Relaxed structures from a DFT study of Cu on Ga's site at the P core of the 30° Shockley partial in GaP (F-43m)

They can include metastable forms and reference structures, such as a clean host or a free molecule. Learned potentials proposed many of the starting structures, and made any amorphous part.

The defect in the dipole's cell (CuGa287P288, charge -3, net moment 1 μB), relaxed in r2SCAN:
576
Lattice="20.6184 -18.908 0.9328 19.5518 18.908 -0.8187 0 0 15.4207" pbc="T T T"
P 12.013 9.042 -0.349
Ga 27.624 9.841 -0.271
P 16.524 5.886 -0.184
Ga 25.437 6.677 -0.195
P 18.736 9.029 -0.158
P 25.412 9.032 -0.197
Ga 14.255 9.819 -0.229
P 14.284 12.189 -0.199
Ga 23.278 3.53 -0.095
P 23.22 5.889 -0.146
Ga 18.75 6.666 -0.148
Ga 20.963 9.814 -0.149
P 20.969 12.174 -0.112
Ga 16.526 12.968 -0.125
Ga 23.193 12.963 -0.137
P 23.215 15.319 -0.061
Ga 14.553 0.354 0.046
P 16.589 15.33 -0.039
Ga 18.831 16.132 -0.011
Ga 25.824 -2.746 0.227
Ga 12.503 -2.747 0.278
P 30.425 -3.446 0.387
Ga 10.323 -6.032 0.452
Ga 30.408 -5.835 0.478
P 10.359 -3.731 0.457
P 8.075 -6.733 0.578
Ga 5.876 -2.786 0.7
Ga 32.694 -2.701 0.827
P 5.894 -0.418 0.867
Ga 3.759 0.418 0.951
P 39.625 -0.407 1.071
Ga 37.43 0.396 1.124
P 32.868 -0.354 1.231
P 4.062 2.771 1.164
Ga 6.351 3.524 1.224
P 6.389 5.897 1.324
Ga 33.164 3.606 1.444
P 33.201 5.953 1.48
Ga 8.648 6.656 1.486
P 9.212 -0.605 1.617
P 10.981 2.678 1.595
P 30.951 2.888 1.61
P 13.156 5.882 1.644
Ga 28.758 6.735 1.613
P 28.745 9.076 1.635
Ga 10.894 9.856 1.552
Ga 13.199 3.505 1.703
P 26.558 5.904 1.724
Ga 15.388 6.666 1.728
P 15.383 9.035 1.712
Ga 24.301 9.817 1.74
P 17.717 2.742 1.826
P 24.402 2.748 1.837
Ga 19.933 3.526 1.842
Ga 26.61 3.543 1.776
P 19.881 5.887 1.787
Ga 22.102 6.671 1.782
P 22.079 9.03 1.774
Ga 17.617 9.816 1.767
P 17.636 12.18 1.805
P 24.3 12.171 1.772
Ga 19.868 12.969 1.826
P 28.886 -0.388 1.881
Ga 11.339 0.336 1.921
Ga 24.529 0.389 1.934
P 19.917 15.329 1.908
Ga 22.147 16.131 1.892
P 15.67 -0.406 2.007
P 22.321 -0.403 1.97
Ga 17.86 0.384 1.979
P 18.008 -16.142 2.124
Ga 20.235 -15.345 2.094
P 20.232 -3.544 2.103
Ga 15.774 -2.759 2.127
Ga 22.452 -2.761 2.106
P 20.298 -12.983 2.167
Ga 15.866 -12.179 2.223
Ga 22.534 -12.2 2.178
P 15.869 -9.826 2.245
P 22.552 -9.835 2.203
Ga 24.79 -9.055 2.247
Ga 18.089 -9.042 2.203
P 18.068 -6.687 2.185
P 24.779 -6.69 2.219
Ga 20.288 -5.902 2.17
P 13.581 -3.575 2.207
P 26.972 -3.534 2.196
Ga 29.203 -2.708 2.238
Ga 30.939 0.63 2.242
Ga 13.62 -5.918 2.258
Ga 27.015 -5.897 2.287
Ga 9.207 -2.876 2.307
P 29.278 -9.862 2.388
Ga 11.424 -9.074 2.368
P 11.415 -6.737 2.389
P 31.532 -6.666 2.44
Ga 6.967 -5.949 2.521
P 6.983 -3.606 2.576
Ga 33.785 -5.912 2.651
P 33.838 -3.548 2.737
Ga 7.24 0.362 2.662
Ga 36.104 -2.778 2.831
P 2.708 -0.408 2.873
Ga 0.523 0.402 2.926
P 36.333 -0.418 3.037
Ga 34.143 0.363 3.131
P 7.508 2.699 3.146
P 34.247 2.754 3.329
P 9.774 5.833 3.445
Ga 32.097 6.729 3.429
Ga 9.801 3.431 3.455
Ga 29.884 3.701 3.549
P 29.858 6.022 3.542
Ga 12.012 6.653 3.547
P 12.014 9.041 3.506
Ga 14.255 9.823 3.628
Ga 27.635 9.845 3.582
P 14.351 2.734 3.683
P 27.725 2.76 3.697
Ga 16.577 3.519 3.735
P 16.525 5.886 3.673
P 23.227 5.892 3.708
Ga 18.753 6.668 3.708
Ga 25.444 6.687 3.658
P 18.74 9.032 3.697
P 25.418 9.042 3.657
Ga 20.968 9.82 3.706
P 14.278 12.195 3.659
P 20.983 12.181 3.741
Ga 16.521 12.969 3.735
Ga 23.211 12.975 3.717
Ga 27.798 0.377 3.825
P 21.069 2.744 3.78
Ga 23.281 3.532 3.759
P 16.576 15.332 3.827
P 23.26 15.336 3.787
P 19.004 -0.402 3.908
P 25.604 -0.402 3.901
Ga 14.496 0.375 3.897
Ga 21.203 0.385 3.889
Ga 18.819 16.13 3.85
P 21.331 -16.138 4.016
Ga 23.58 -15.347 4.029
Ga 19.108 -2.759 4.023
P 12.283 -0.425 3.965
Ga 16.904 -15.348 4.069
P 16.963 -12.984 4.135
P 23.644 -12.982 4.109
Ga 19.187 -12.196 4.103
P 19.201 -9.834 4.128
Ga 21.43 -9.05 4.127
P 21.412 -6.689 4.107
Ga 16.951 -5.903 4.115
Ga 23.642 -5.909 4.132
P 16.902 -3.55 4.054
P 23.587 -3.549 4.058
Ga 12.451 -2.774 4.117
Ga 25.814 -2.753 4.09
Ga 25.895 -12.21 4.173
P 25.918 -9.836 4.189
Ga 14.76 -9.047 4.186
P 14.74 -6.7 4.175
P 28.171 -6.666 4.241
P 30.439 -3.443 4.238
P 12.546 -9.841 4.272
Ga 28.163 -9.049 4.291
Ga 10.281 -5.908 4.305
Ga 30.413 -5.834 4.331
P 10.242 -3.546 4.305
P 8.07 -6.716 4.434
Ga 5.945 -2.778 4.549
P 6.151 -0.413 4.65
Ga 32.73 -2.733 4.67
Ga 31.006 0.627 4.723
Ga 3.931 0.391 4.755
P 39.576 -0.408 4.947
Ga 37.38 0.397 5.011
P 4.093 2.758 5.007
P 33.055 -0.411 5.078
Ga 6.369 3.511 5.074
P 6.4 5.889 5.167
Ga 33.184 3.612 5.279
P 33.209 5.958 5.336
Ga 8.655 6.647 5.344
P 30.987 2.872 5.427
Ga 10.894 9.856 5.408
P 10.957 2.685 5.476
P 13.153 5.876 5.507
Ga 28.753 6.747 5.493
P 28.743 9.086 5.5
Ga 13.194 3.499 5.582
Ga 26.602 3.549 5.612
P 19.883 5.887 5.643
P 26.554 5.909 5.58
Ga 15.389 6.664 5.586
Ga 22.104 6.672 5.635
P 15.383 9.033 5.566
P 22.08 9.03 5.63
Ga 17.619 9.815 5.622
Ga 24.301 9.817 5.596
P 24.298 12.17 5.632
P 29.061 -0.339 5.727
P 17.722 2.744 5.685
P 24.396 2.749 5.693
Ga 19.94 3.526 5.698
P 17.642 12.179 5.656
Ga 19.875 12.971 5.677
Ga 22.167 16.138 5.735
P 15.663 -0.404 5.827
P 22.302 -0.405 5.841
Ga 17.861 0.385 5.809
Ga 24.5 0.39 5.815
P 19.932 15.332 5.754
Ga 11.164 0.347 5.895
P 17.997 -16.141 5.984
Ga 20.228 -15.345 5.954
P 20.295 -12.983 6.024
Ga 22.531 -12.195 6.036
P 18.067 -6.687 6.046
Ga 20.288 -5.903 6.029
P 13.568 -3.562 6.043
P 20.231 -3.546 5.966
P 26.994 -3.516 6.049
Ga 15.768 -2.76 5.967
Ga 22.449 -2.762 5.966
Ga 15.871 -12.178 6.078
P 15.872 -9.826 6.106
P 22.553 -9.831 6.059
Ga 24.792 -9.05 6.104
Ga 18.091 -9.042 6.062
P 24.786 -6.683 6.074
Ga 13.615 -5.912 6.101
Ga 27.024 -5.884 6.141
Ga 29.232 -2.676 6.086
P 29.282 -9.87 6.241
Ga 11.421 -9.062 6.202
P 11.406 -6.721 6.202
P 31.53 -6.666 6.297
Ga 9.182 -2.847 6.323
Ga 6.963 -5.947 6.387
Ga 33.781 -5.911 6.516
P 6.969 -3.609 6.463
P 33.826 -3.545 6.615
Ga 36.089 -2.767 6.697
P 2.772 -0.4 6.669
Ga 0.573 0.399 6.739
Ga 7.145 0.381 6.681
P 9.225 -0.58 6.786
P 36.265 -0.403 6.932
P 7.478 2.725 7.024
Ga 34.057 0.422 7.051
P 34.235 2.786 7.195
P 9.77 5.833 7.309
Ga 32.089 6.734 7.281
Ga 9.783 3.429 7.354
Ga 29.891 3.598 7.384
P 29.873 5.955 7.388
Ga 12.008 6.654 7.411
P 12.014 9.042 7.361
Ga 27.624 9.85 7.44
P 14.361 2.732 7.546
P 27.707 2.777 7.542
P 16.528 5.891 7.53
Ga 25.438 6.681 7.516
P 25.414 9.036 7.514
Ga 14.257 9.819 7.484
P 14.286 12.189 7.511
Ga 27.875 0.424 7.619
P 21.066 2.742 7.64
Ga 16.578 3.526 7.594
Ga 23.279 3.532 7.617
P 23.221 5.891 7.565
Ga 18.756 6.67 7.564
P 18.74 9.033 7.553
Ga 20.967 9.819 7.562
P 20.977 12.18 7.598
Ga 16.529 12.969 7.586
Ga 23.202 12.973 7.574
P 23.237 15.33 7.647
P 25.664 -0.391 7.729
P 16.594 15.331 7.671
Ga 18.839 16.132 7.699
P 12.403 -0.42 7.803
P 18.966 -0.4 7.768
Ga 14.572 0.371 7.759
Ga 21.173 0.383 7.751
P 21.346 -16.14 7.862
Ga 23.595 -15.353 7.876
Ga 16.905 -15.344 7.931
P 16.881 -3.543 7.91
P 23.596 -3.543 7.911
Ga 19.092 -2.757 7.878
Ga 25.824 -2.745 7.938
P 16.964 -12.982 7.993
P 23.65 -12.987 7.957
Ga 19.188 -12.195 7.961
Ga 25.902 -12.22 8.024
P 19.205 -9.834 7.984
P 25.92 -9.843 8.04
Ga 14.749 -9.042 8.039
Ga 21.433 -9.049 7.984
P 14.723 -6.691 8.03
P 21.417 -6.688 7.962
Ga 16.938 -5.898 7.97
Ga 23.648 -5.905 7.986
Ga 12.465 -2.775 7.98
P 12.528 -9.822 8.127
Ga 28.163 -9.051 8.142
P 28.168 -6.668 8.094
P 30.425 -3.447 8.097
Ga 10.319 -6 8.172
Ga 30.408 -5.836 8.188
P 10.313 -3.694 8.179
P 8.075 -6.723 8.292
Ga 5.904 -2.759 8.419
Ga 32.694 -2.701 8.537
P 5.986 -0.394 8.588
Ga 3.824 0.403 8.647
P 39.641 -0.408 8.778
Ga 37.442 0.395 8.833
P 32.866 -0.354 8.941
P 4.074 2.765 8.873
Ga 6.357 3.519 8.953
P 6.394 5.896 9.032
Ga 33.164 3.607 9.153
P 33.201 5.954 9.189
Ga 8.651 6.656 9.205
P 10.969 2.673 9.344
P 30.951 2.889 9.32
Ga 28.758 6.74 9.323
P 28.744 9.082 9.346
Ga 10.895 9.857 9.264
Ga 13.188 3.503 9.442
P 13.154 5.881 9.363
P 26.558 5.906 9.435
Ga 15.387 6.666 9.444
P 15.383 9.036 9.424
P 17.714 2.744 9.545
P 24.402 2.749 9.548
Ga 26.61 3.544 9.486
P 19.88 5.887 9.5
Ga 22.101 6.671 9.493
P 22.079 9.03 9.486
Ga 17.618 9.817 9.479
Ga 24.3 9.819 9.451
P 17.638 12.182 9.515
P 24.298 12.171 9.485
Ga 19.871 12.971 9.535
P 9.165 -0.585 9.551
P 28.886 -0.389 9.591
Ga 24.529 0.39 9.645
Ga 19.932 3.525 9.556
P 19.925 15.332 9.618
Ga 22.16 16.135 9.601
P 15.638 -0.398 9.732
P 22.32 -0.403 9.68
Ga 17.837 0.384 9.69
P 18.012 -16.143 9.834
Ga 20.24 -15.348 9.804
P 20.231 -3.544 9.814
Ga 15.754 -2.752 9.833
Ga 22.451 -2.761 9.817
Ga 11.287 0.32 9.751
P 20.301 -12.985 9.877
Ga 15.865 -12.178 9.933
Ga 22.537 -12.202 9.889
P 22.554 -9.837 9.913
Ga 18.089 -9.041 9.913
P 18.066 -6.685 9.895
P 24.78 -6.692 9.929
Ga 20.287 -5.901 9.88
P 13.556 -3.553 9.92
P 26.972 -3.535 9.907
Ga 29.204 -2.708 9.948
P 15.869 -9.825 9.955
Ga 24.792 -9.058 9.957
Ga 13.608 -5.899 9.966
Ga 27.015 -5.898 9.997
Ga 30.939 0.631 9.952
P 29.28 -9.862 10.094
Ga 11.419 -9.054 10.083
P 11.402 -6.712 10.113
P 31.533 -6.665 10.149
Ga 9.19 -2.832 10.09
Ga 6.963 -5.944 10.238
P 6.977 -3.607 10.301
Ga 33.786 -5.912 10.361
P 33.839 -3.547 10.446
Ga 36.106 -2.778 10.539
Ga 7.273 0.375 10.5
P 2.745 -0.404 10.577
Ga 0.55 0.399 10.63
P 36.336 -0.418 10.742
Ga 34.145 0.363 10.838
P 7.509 2.725 10.878
P 34.248 2.754 11.037
Ga 32.097 6.73 11.136
Ga 9.819 3.433 11.244
P 9.772 5.841 11.155
P 12.015 9.046 11.216
Ga 29.884 3.701 11.259
P 29.858 6.023 11.251
Ga 12.006 6.658 11.268
Ga 14.255 9.825 11.34
Ga 27.635 9.848 11.294
P 14.334 2.728 11.406
P 27.725 2.76 11.407
P 16.521 5.883 11.387
P 23.226 5.891 11.418
Ga 18.748 6.666 11.42
Ga 25.443 6.687 11.368
P 18.738 9.03 11.408
P 25.418 9.042 11.368
Ga 20.965 9.818 11.417
P 14.279 12.197 11.369
Ga 16.522 12.971 11.445
Ga 23.207 12.974 11.429
Ga 27.799 0.377 11.534
P 21.068 2.743 11.492
Ga 16.553 3.515 11.452
Ga 23.279 3.531 11.47
P 20.98 12.18 11.452
P 16.578 15.333 11.536
P 23.255 15.334 11.504
P 18.994 -0.401 11.613
P 25.604 -0.403 11.611
Ga 14.407 0.354 11.63
Ga 21.195 0.384 11.596
Ga 18.82 16.131 11.557
P 21.337 -16.14 11.725
Ga 23.585 -15.35 11.737
Ga 19.099 -2.758 11.73
Ga 16.906 -15.348 11.778
P 16.964 -12.984 11.844
P 23.648 -12.984 11.818
Ga 19.189 -12.196 11.812
P 19.202 -9.834 11.837
Ga 21.431 -9.051 11.837
P 21.412 -6.69 11.816
Ga 16.946 -5.897 11.822
Ga 23.643 -5.91 11.841
P 16.892 -3.545 11.759
P 23.587 -3.55 11.767
Ga 25.814 -2.754 11.8
Ga 12.433 -2.691 11.834
P 12.202 -0.371 11.806
Ga 25.899 -12.212 11.884
P 25.92 -9.837 11.898
Ga 14.758 -9.039 11.893
P 14.734 -6.691 11.88
P 28.172 -6.666 11.95
P 30.44 -3.443 11.947
P 12.546 -9.839 11.977
Ga 28.165 -9.049 11.999
Ga 10.274 -5.875 12.043
Ga 30.413 -5.833 12.041
P 8.071 -6.715 12.148
P 10.235 -3.516 12.075
Ga 5.939 -2.784 12.273
Ga 32.731 -2.732 12.379
P 6.129 -0.421 12.424
Ga 31.006 0.627 12.433
Ga 3.922 0.394 12.497
P 39.582 -0.407 12.646
Ga 37.384 0.397 12.714
P 4.087 2.761 12.722
P 33.056 -0.411 12.785
Ga 6.362 3.518 12.792
P 6.399 5.896 12.883
Ga 33.185 3.611 12.987
P 33.209 5.956 13.042
P 30.987 2.872 13.136
Ga 8.657 6.655 13.053
Ga 10.894 9.859 13.118
P 10.924 2.57 13.181
P 13.145 5.864 13.215
Ga 28.753 6.744 13.203
P 28.744 9.083 13.21
Ga 13.102 3.468 13.28
Ga 26.602 3.547 13.322
P 26.554 5.907 13.29
Ga 15.373 6.659 13.296
Ga 22.101 6.669 13.345
P 15.381 9.031 13.276
P 22.077 9.026 13.34
Ga 17.615 9.813 13.332
Ga 24.298 9.813 13.306
P 24.292 12.164 13.344
P 29.062 -0.339 13.437
P 17.717 2.742 13.393
P 24.395 2.748 13.403
Ga 19.933 3.524 13.408
P 19.88 5.885 13.353
P 17.638 12.177 13.367
Ga 19.87 12.969 13.387
Ga 22.153 16.136 13.447
P 15.658 -0.403 13.533
P 22.3 -0.406 13.547
Ga 17.849 0.382 13.517
Ga 24.498 0.388 13.523
P 19.922 15.33 13.465
P 17.998 -16.141 13.693
Ga 20.229 -15.345 13.661
P 20.296 -12.982 13.733
Ga 22.532 -12.196 13.744
Ga 20.286 -5.902 13.737
P 13.563 -3.555 13.743
P 20.227 -3.546 13.672
Ga 15.758 -2.753 13.676
Ga 22.446 -2.763 13.674
Cu 11.121 0.329 13.725
Ga 15.871 -12.176 13.786
P 15.871 -9.824 13.812
P 22.554 -9.831 13.768
Ga 24.793 -9.051 13.813
Ga 18.09 -9.04 13.769
P 18.065 -6.685 13.753
P 24.786 -6.683 13.784
Ga 13.615 -5.897 13.809
P 26.994 -3.517 13.758
Ga 29.232 -2.676 13.796
Ga 11.423 -9.07 13.909
P 11.415 -6.734 13.909
Ga 27.025 -5.885 13.85
P 29.28 -9.863 13.951
P 31.53 -6.663 14.007
Ga 6.958 -5.956 14.097
Ga 9.167 -2.811 14.11
Ga 33.781 -5.909 14.226
P 6.963 -3.622 14.182
P 33.826 -3.544 14.325
Ga 36.088 -2.766 14.406
P 2.74 -0.401 14.389
Ga 7.113 0.357 14.45
Ga 0.55 0.401 14.451
P 36.265 -0.401 14.637
P 7.464 2.716 14.735
P 9.216 -0.541 14.758
Ga 34.057 0.422 14.759
P 34.235 2.787 14.904
Ga 9.79 3.425 14.989
P 9.762 5.837 15.019
Ga 32.092 6.727 14.99
Ga 29.891 3.596 15.094
P 29.873 5.952 15.098
Ga 12 6.654 15.108
P 14.347 2.72 15.233
Ga 27.875 0.423 15.329
P 21.066 2.741 15.348
P 27.707 2.775 15.252
Ga 16.558 3.518 15.295
P 12.409 -0.435 15.449
P 25.663 -0.392 15.438
P 18.97 -0.401 15.472
Ga 21.175 0.382 15.459
P 21.338 -16.139 15.574
Ga 16.904 -15.343 15.64
Ga 23.586 -15.349 15.584
P 16.884 -3.545 15.615
P 23.595 -3.543 15.62
Ga 19.093 -2.757 15.587
P 16.963 -12.981 15.702
P 23.647 -12.983 15.668
Ga 19.188 -12.194 15.669
Ga 25.9 -12.216 15.734
P 19.204 -9.833 15.693
Ga 14.751 -9.043 15.748
Ga 21.432 -9.048 15.693
P 14.727 -6.692 15.735
P 21.416 -6.687 15.671
Ga 16.941 -5.899 15.679
Ga 23.647 -5.904 15.695
P 12.532 -9.832 15.833
P 25.919 -9.84 15.753
P 28.168 -6.667 15.806
Ga 28.163 -9.05 15.853
